- Tb$_2$FeGe$_4$ in Cmcm: PBE lattice constant a 3.975 Å, unit-cell edge length b 36.07 Å, unit cell dimension c 3.911 Å
- Ho$_2$Mn$_{15}$In$_2$ in R$\bar{3}$m: PBE lattice constant a 8.874 Å, unit cell dimension c 11.88 Å